[r2SCAN] monoclinic Ca3Pd2Si4 (space group No. 12): unscreened free-electron (Drude) plasma energy = 3.67 eV, lowest bare plasma energy over all polarisations = 1.87 eV, lowest plasmon energy ħω_pl = 14.44 eV, total solar absorptance of an opaque surface = 49 %, light transmittance τv of a 10 nm layer = 35 %, spectral extent of optical hyperbolicity = 0.00 eV
[r2SCAN] Zr6RhZn5 (space group Immm): unscreened free-electron (Drude) plasma energy = 2.10 eV, lowest bare plasma energy over all polarisations = 1.89 eV, lowest plasmon energy ħω_pl = 15.01 eV, total solar absorptance of an opaque surface = 43 %, light transmittance τv of a 10 nm layer = 21 %, spectral extent of optical hyperbolicity = 0.00 eV